Computed values

With r2SCAN on r2SCAN+rVV10 geometries, we obtain for the reaction Zr-O + H2O → Zr-OH + H-O of one molecule with one Zr-O bond in amorphous ZrSiO4 (at one 2.12 Å bond picked as typical, with the attacked Zr bonded to 7 O, and the leaving O to 3 Zr at angles of 109° and 132° to the bond) (remark: barely checked against measurements; a learned potential made the glass; other bonds change too; probably about 0.2 eV too low, to judge by coupled cluster on molecules; the search is unsure in glasses with a metal; includes the molecule's move from another atom, where it may react more easily; the attacked bond doesn't fully break) an activation barrier (from the molecule's lowest state beside the bond) of 2.32 eV.
With rev-vdW-DF2, we obtain for CH3CH(CH3)NH2 adsorbed on Ni/Si-terminated NiSi(111) a shortest bond from adsorbate N to surface Si of 1.96 Å, a C-C bond length within the adsorbate of 1.52 Å and a C-N bond length within the adsorbate of 1.51 Å.
Calculations on an isolated Cu adatom on Cu(111) with 0.25 ML of Sn substituted into the surface layer with transition-state theory on RPBE with r2SCAN+rVV10's prefactor (remark: not checked against measurements; the added element's arrangement is assumed) yield a rate per path of hopping in the easiest direction (25 °C) of 5.6e+06 s⁻¹, a rate per path of hopping in the easiest direction (100 °C) of 7.8e+07 s⁻¹, a rate per path of hopping in the easiest direction (250 °C) of 1.6e+09 s⁻¹ and a rate per path of hopping in the easiest direction (400 °C) of 8.4e+09 s⁻¹.
Calculations on CH3CH(CH2)CH3-covered Al-terminated γ-TiAl(110) (slab area 1.37 × 10⁻¹⁴ cm² per cell) with optB88-vdW//rev-vdW-DF2 (remark: not checked against measurements; the surface itself rearranges; at best metastable in rev-vdW-DF2; may be far too high, as forms that rebuild the surface were set aside) yield a mean formation energy per adsorbate (6.6 per nm², against CH4(g) and H2(g)) of 3.31 eV.
With DD-PBE0, we obtain for N on O's site in amorphous InGaZnO4 of low density (5.53 g/cm³) (at an O site originally bonded to Ga at 1.87 Å, In at 2.11 Å, In at 2.24 Å, In at 2.42 Å) (remark: a learned potential made the glass; not checked against measurements, and a related check on crystals missed; one site in one model; includes a lasting rearrangement of the glass) a transition level below conduction band (+1/-1) of 1.10 eV and a transition level above valence band (+1/-1) of 2.42 eV.
With ωB97M-V/SMD//B3LYP-D4, we obtain for Si nitride Si-N scission by H3PO4 (Si(NH2)(OH)2-N(SiH3)2 cluster, aqueous phase) (3 added explicit waters, c(etchant) = 1 mol/L, along the associative path) (remark: this method missed its lab check; probably overstates the barrier, as another protonated group would leave first; ωB97M-V's Si-N barriers are far below those from measured etch rates) a gas-phase electronic part of the Gibbs energy barrier at 25 °C of 45.5 kJ/mol, a continuum solvation part of the Gibbs energy barrier at 25 °C of 7.9 kJ/mol, a zero-point part of the Gibbs energy barrier at 25 °C of -9.0 kJ/mol, a thermal enthalpy part of the Gibbs energy barrier at 25 °C of -2.7 kJ/mol and an entropic (-TΔS) part of the Gibbs energy barrier at 25 °C of 6.3 kJ/mol.
With transition-state theory with Eckart tunneling on CCSD(T)//ωB97X-D3(BJ), we obtain for the silyl-transfer reaction ZrCl4 + SiHCl3 → Zr(SiCl3)Cl3 + HCl in the gas phase (remark: not checked against measurements; its basis overbinds saddles with such heavy atoms, so the barrier is probably too low) a log10 of the rate constant in cm³ molecule⁻¹ s⁻¹ (100 °C, high-pressure limit) of -42.3, a log10 of the rate constant in cm³ molecule⁻¹ s⁻¹ (200 °C, high-pressure limit) of -36.4, a log10 of the rate constant in cm³ molecule⁻¹ s⁻¹ (300 °C, high-pressure limit) of -32.5 and a log10 of the rate constant in cm³ molecule⁻¹ s⁻¹ (400 °C, high-pressure limit) of -29.8.
Calculations on HCl adsorbed on α-cristobalite SiO2(101) with 4.9 OCH3 per nm² (intact molecule, surface coverage 0.61 nm^-2) with r2SCAN+rVV10 (remark: not checked against measurements) yield an adsorption energy (negative if bound) of -0.38 eV.
With B2GP-PLYP-D3(BJ)//ωB97X-D3(BJ), we obtain for the gas-phase ion-pair formation e⁻ + SnMe(OMe)3 → SnMe(OMe)2⁻ + OCH3⁺ (rearranged) + e⁻ (remark: not checked against measurements) a thermochemical threshold energy at 0 K of 8.06 eV.
With ωB97M-V//ωB97X-D3(BJ), we obtain for Cu–F bond cleavage on electron attachment to gas-phase CuF giving F⁻ and neutral Cu (remark: not checked against measurements) a thermochemical threshold energy at 0 K of 0.88 eV.
Calculations on CO adsorbed on Mo(111) (slab area 1.2 × 10⁻¹⁴ cm² per cell) with rev-vdW-DF2 yield a work function (0.8 per nm²) of 4.44 eV, a mean Bader charge per adsorbate (0.8 per nm²) of -1.11 e, a work function (3.3 per nm²) of 4.95 eV, a mean Bader charge per adsorbate (3.3 per nm²) of -1.15 e, a work function (5.8 per nm²) of 5.48 eV and a mean Bader charge per adsorbate (5.8 per nm²) of -1.05 e.
With B2GP-PLYP-D3(BJ)//ωB97X-D3(BJ), we obtain for gaseous Fe(C2Me2)(CO)3 (name: (2-butyne)tricarbonyliron) (remark: not checked against measurements; the double hybrid and the other functionals disagree) a vertical ionization energy of 8.94 eV.
With harmonic transition-state theory on r2SCAN+rVV10//rev-vdW-DF2, we obtain for the reaction N2H4* → NH2NH* + H* on Rh(111) precovered with 6.0 Cl per nm² (1.01 nm² cell) (remark: the same calculation in rev-vdW-DF2 missed its lab check on clean surfaces' barriers; the slab's lower magnetic state isn't used) a log10 of the forward rate constant in s⁻¹ (200 °C) of 1.8, a log10 of the forward rate constant in s⁻¹ (300 °C) of 3.9, a log10 of the forward rate constant in s⁻¹ (400 °C) of 5.3 and a log10 of the backward rate constant in s⁻¹ (300 °C, per site at unit coverages) of 5.0.
Calculations on I-atom loss on electron ionization of gaseous BHI (products: BH⁺ + I + 2 e⁻) with B2GP-PLYP-D3(BJ)//ωB97X-D3(BJ) (remark: not checked against measurements) yield a thermochemical threshold energy at 0 K of 12.41 eV.
With r2SCAN, we obtain for Se substituting for As at the (111) coherent twin boundary in indium arsenide (F-43m) (rotational twin, charge state +1) (remark: not checked against measurements) a segregation energy (on the site nearest the fault plane, negative if bound, from the side of the polar fault on which the guest's energy is lower) of -0.015 eV.
Calculations on interstitial N next to interstitial O in 4H-SiC (P63mc) (4H polytype, charge +2, spin 1/2, about Cs symmetry, nucleus: O with 1 C at 1.43 Å and 2 Si at 1.71 to 1.74 Å, part of the defect, 2.11 Å from the atom with the most spin) with HSE06 yield a principal ¹⁷O hyperfine value (smallest in size) of 1.13 MHz, a principal ¹⁷O hyperfine value (middle in size) of 1.90 MHz, a principal ¹⁷O hyperfine value (largest in size) of -4.80 MHz and a core-polarization part of the isotropic ¹⁷O hyperfine coupling of 1.64 MHz.
With r2SCAN, we obtain for an O atom (bonded to 3 In and 1 Zn at 2.07 to 2.24 Å) in amorphous indium-zinc oxide (1:3 In:Zn) (undefected host, quenched structure no. 1) (remark: such values missed their lab check; a learned potential made the glass) a quadrupole coupling C_Q of ¹⁷O of 4.30 MHz and a field-gradient asymmetry η of 0.77.
Calculations on the gas-phase reaction SiBr3Cl → SiBr3 + Cl with rev-vdW-DF2//PBE0-D3(BJ) (remark: not checked against measurements) yield a reaction enthalpy at 298 K of 416.6 kJ/mol.
With RPBE//rev-vdW-DF2, we obtain for CHCCHCHCCH adsorbed on the Ru(10-11) surface (remark: the same calculation in rev-vdW-DF2 missed its lab check) an adsorption energy (negative if bound) of -4.90 eV and a formation energy (against CH4(g) and H2(g)) of 6.88 eV.
Calculations on the aqueous conversion of [SbF(OH)4]²⁻ (distorted square pyramidal, singlet) to [SbOF(OH)2]²⁻ (seesaw, singlet) (balanced by liquid water) with ωB97M-V/SMD//B3LYP-D4 with no outer waters (remark: not checked against measurements) yield a standard Gibbs energy change at 25 °C of 1.2 kJ/mol.
With PBEsol on r2SCAN+rVV10 geometries, we obtain for a short-circuited TiN(001)/PbTiO3(001)/TiN(001) heterostructure with PbTiO3 in the tetragonal P4mm phase (16 cation planes thick, ending in TiO2 below and PbO above, rock-salt TiN strained to fit the film, abrupt single-domain model, polarized toward the top interface) (remark: the same calculation in HSE06 missed its lab check; the electrode is strained by up to 8.1%; sensitive to the k-mesh; carriers spilled into the film in r2SCAN+rVV10, so barriers and fields reflect a pinned band edge, not the interface) an electron barrier (interface that the polarization points away from) of -0.06 eV, an electron barrier (interface that the polarization points toward) of -0.24 eV, a hole barrier (interface that the polarization points away from) of 1.74 eV and a hole barrier (interface that the polarization points toward) of 1.92 eV.
With ωB97X-D3(BJ), we obtain for gaseous In(NH2NH)F2 a dipole moment of 5.01 D.
Calculations on an O atom (bonded to 3 In and 1 Zn at 2.03 to 2.38 Å) in amorphous 2:1:1 indium-gallium-zinc oxide (undefected host, quenched structure no. 2) with LAK on r2SCAN geometries (remark: such values missed their lab check; a learned potential made the glass) yield a quadrupole coupling C_Q of ¹⁷O of 1.92 MHz.
Calculations on K/1H-WSe2 monolayer with one upper-face Se monovacancy (one K atom, no substrate) (adatom binding site reached from the lower side) with r2SCAN+rVV10 yield a Bader charge of K of 0.89 e, a Hirshfeld moment of K of 0.00 μB, a net spin moment of 1 μB and a shortest K-Se distance of 3.19 Å.